With r²SCAN, we obtain for δ′-Ti₂N [I4₁/amd] (-1% equibiaxial strain in (001)) (remark: without LO-TO splitting) a highest-frequency Γ mode without LO–TO splitting of 648 cm⁻¹. Calculations on ZnCd₂SeTe₂ [I-4m2] (at the lattice parameters of Hg₂ZnSeTe₂) with GGA-PBEsol (remark: without LO-TO splitting) yield a highest-frequency Γ mode without LO–TO splitting of 182 cm⁻¹. With CHGNet 0.3.0 (machine-learned potential), we obtain for KLiCu2Br4 [I222] (-1% uniaxial strain along [010]) (remark: without LO-TO splitting) a highest-frequency Γ mode without LO–TO splitting of 290 cm⁻¹. Calculations on AlSc₂K₃Sb₃H₃ [R3] with GGA-PBEsol (remark: without LO-TO splitting) yield a highest-frequency Γ mode without LO–TO splitting of 1544 cm⁻¹. Calculations on Ni₂PtFe [P4/mmm] with EAM (force field) (remark: without LO-TO splitting) yield a highest-frequency Γ mode without LO–TO splitting of 281 cm⁻¹. With PET-OMat-S (machine-learned potential), we obtain for Y₃Sc₄N₇ [R3m] (remark: without LO-TO splitting) a highest-frequency Γ mode without LO–TO splitting of 597 cm⁻¹. With rVV10, we obtain for HOF [P2₁2₁2₁] (2 GPa) (remark: without LO-TO splitting) a highest-frequency Γ mode without LO–TO splitting of 3231 cm⁻¹. Calculations on Sc₂Li₂Se₃Te [C2] with GGA-PBEsol (remark: without LO-TO splitting) yield a highest-frequency Γ mode without LO–TO splitting of 314 cm⁻¹. Calculations on Ti₃ZrN₂S₂ [P3m1] with SevenNet-0 (machine-learned potential) (remark: without LO-TO splitting) yield a highest-frequency Γ mode without LO–TO splitting of 521 cm⁻¹. With PET-OMat-S (machine-learned potential), we obtain for La2NiTe [R-3m] (remark: without LO-TO splitting) a highest-frequency Γ mode without LO–TO splitting of 143 cm⁻¹. Calculations on La2Rh3Ge [R-3m] (-3% biaxial strain in the (0001) plane) with PET-OMat-S (machine-learned potential) (remark: without LO-TO splitting) yield a highest-frequency Γ mode without LO–TO splitting of 250 cm⁻¹. Calculations on GaZnCd₄ [P4/mmm] with HSE (remark: without LO-TO splitting) yield a highest-frequency Γ mode without LO–TO splitting of 129 cm⁻¹.